Crystal & Case & Method & Remark & Core-level Hf 4f7/2 binding-energy shift (relative to the substrate's own line) [eV] & Initial-state part of the Hf 4f7/2 shift (relative to the substrate's own line) [eV] & Final-state (screening) part of the Hf 4f7/2 shift (relative to the substrate's own line) [eV] \\
\hline
bare monoclinic HfO2(001) & surface Hf atom (bonded to 4 O, and to N of the adsorbate; 0.7 Å below the adsorbate-free surface's top heavy atom) beside intact adsorbed SiMe2(NMe2)2, coverage 0.95 per nm² & r2SCAN ΔSCF on r2SCAN+rVV10 geometries & its lab check passed, but had no case like this; the surface is metastable, as it has a lower form; a bond of the surface opens; less sure for a transition metal in a compound & 0.14 & 0.01 & 0.13 \\